{"compound": "Zr2TeSe3", "space_group": "Cm", "method": "MACE-MPA-0 (machine-learned potential)", "B0 [GPa]": 63}
{"compound": "CsIO3", "space_group": "No. 160", "system": "silicon on the iodine site, 14.3% Si doping, -1.6% biaxial strain in the (0001) plane", "method": "GGA-PBEsol", "remark": "doubtful", "total spin magnetic moment of the cell [μB]": 0.409, "largest atomic spin magnetic moment [μB]": 0.085}
{"compound": "Zr3Nb2CN4", "space_group": "No. 8", "system": "titanium on the niobium site (next to 3 C and 3 N), site fraction 1/6", "method": "PET-OMAD-S (machine-learned potential)", "substitution energy [eV]": -0.99}
{"compound": "Pd8Au", "space_group": "No. 139", "system": "(100) surface plane, d_slab = 16.5 Å", "method": "GGA-PBEsol", "N(E) within ~0.2 eV of EF [states/eV per atom]": 2.030}
{"compound": "RuNi4", "space_group": "No. 71", "system": "(010) surface plane, d_slab = 5.3 Å", "method": "PET-OMat-S (machine-learned potential)", "surface formation energy [J/m2]": 2.48}
{"compound": "SrSn2As2", "space_group": "No. 166", "system": "(11-20) surface plane, d_slab = 8.4 Å", "method": "r²SCAN", "surface formation energy [J/m2]": 0.56}
{"compound": "HfZrRuCo", "space_group": "No. 216", "system": "(110) surface plane, d_slab = 6.7 Å", "method": "r²SCAN", "N(E) within ~0.2 eV of EF [states/eV per atom]": 0.686, "near-EF spin polarization [%]": -5.02, "largest atomic spin magnetic moment [μB]": 1.479}
{"compound": "anti-CdI2-type Ti2O", "system": "hydrogen on the oxygen site, site fraction 1/9", "method": "GFN1-xTB (tight binding)", "N(E) within ~0.4 eV of EF [states/eV per atom]": 2.642}
{"compound": "Bi4As2S3", "space_group": "P-3m1", "system": "Br substituting for S (3-fold site), 1 in 12", "method": "LDA", "calculated largest eigenvalue gap in the neighborhood of the Fermi level [eV]": 0.495, "calculated highest occupied to lowest unoccupied eigenvalue gap [eV]": 0.000}
{"compound": "dhcp FeH", "space_group": "P63/mmc", "method": "GGA-PBEsol", "N(E) within ~0.2 eV of EF [states/eV per atom]": 0.481, "near-EF spin polarization [%]": -6.08, "largest atomic spin magnetic moment [μB]": 1.940}
{"compound": "MgScPd4Ga2", "space_group": "R-3m", "method": "GGA-PBEsol", "B0 [GPa]": 141}
{"compound": "MgHg2ZnS4", "space_group": "P3m1", "method": "r²SCAN+rVV10", "calculated largest eigenvalue gap in the neighborhood of the Fermi level [eV]": 0.753, "calculated highest occupied to lowest unoccupied eigenvalue gap [eV]": 0.753}
{"compound": "Sc6PtSe2", "space_group": "No. 189", "system": "(10-10) surface plane, d_slab = 6.5 Å", "method": "optB88-vdW", "remark": "doubtful: it includes the strain energy of another functional's geometry", "surface formation energy [J/m2]": 0.89}
{"compound": "Ba4ZnIn2", "space_group": "I4/mmm", "system": "Mg substituting for Zn, 1 in 4", "method": "HSEsol", "N(E) within ~0.4 eV of EF [states/eV per atom]": 0.771}
{"compound": "Ti3Ru2", "space_group": "No. 123", "system": "neutral ruthenium antisite on the titanium site (site 2 of 4), supercell of 40 atoms", "method": "GGA-PBEsol", "N(E) within ~0.4 eV of EF [states/eV per atom]": 0.581}
{"compound": "Rb3RhH6", "space_group": "Fm-3m", "system": "Sr substituting for Rb (6-fold site), 1 in 12", "method": "GGA-PBEsol", "substitution energy [eV]": 0.73}
{"compound": "TlTaSe3", "space_group": "No. 62", "system": "(001) surface plane, d_slab = 14.7 Å", "method": "GGA-PBEsol", "electron affinity χ [eV]": 4.85}
{"compound": "CaNi2Cu4", "space_group": "No. 139", "system": "aluminum on the nickel site, site fraction 1/8", "method": "GGA-PBEsol", "N(E) within ~0.4 eV of EF [states/eV per atom]": 0.546}
{"compound": "K2Ti2O5", "space_group": "C2/m", "method": "SevenNet-0+D3(BJ) (machine-learned potential)", "formation energy per atom [eV atom⁻¹]": -2.77}
{"compound": "CrCuMn2O4F4", "space_group": "No. 71", "method": "rVV10", "remark": "doubtful: the cell isn't fully relaxed", "formation energy per atom [eV atom⁻¹]": -1.95}
{"compound": "ordered Na0.8Li0.2I", "space_group": "No. 71", "system": "neutral iodine monovacancy (site 3 of 3), supercell of 50 atoms", "method": "r²SCAN+D3(BJ)-ATM", "total spin magnetic moment of the cell [μB]": 1, "largest atomic spin magnetic moment [μB]": 0.033}
{"compound": "Ba4In2O", "space_group": "No. 141", "system": "(001) surface plane, d_slab = 15.2 Å", "method": "HISS", "electron work function [eV]": 2.51}
{"compound": "BaY2S3", "space_group": "No. 164", "method": "MACE-MPA-0 (machine-learned potential)", "elastic stiffness coefficient c44 [GPa]": 54.80, "ν_VRH": 0.266, "isotropic aggregate VP [km s⁻¹]": 5.071, "vt (polycrystal) [km s⁻¹]": 2.862, "Debye temperature (elastic) [K]": 325.4}
{"compound": "SrPt4As6", "space_group": "No. 15", "system": "sulfur on the arsenic site (site 1 of 3), site fraction 1/24", "method": "HSE", "remark": "doubtful: it includes the strain energy of another functional's geometry", "substitution energy [eV]": 0.84}